Simulation summary

hydroxylated α-cristobalite SiO₂(101) (single silanols, 4.9 OH/nm²), band of the O-C stretch of CH3 bonded to O (mixed with the bend of OH bonded to Hf and Si; the lower in wavenumber of 2 such; one mode per cell) at the reacting site after the step O-Hf(OMe)3* + H2S → O-Hf(OMe)2(SH)* + MeOH (earlier: Hf(OMe)4 monomer binds at O-H and loses OMe as MeOH), 1.6 nm² supercell; PBEsol (remark: not checked against measurements; the product may have lower forms; rough, from few k-points); in-plane IR intensity per cell (x + y) 240 km/mol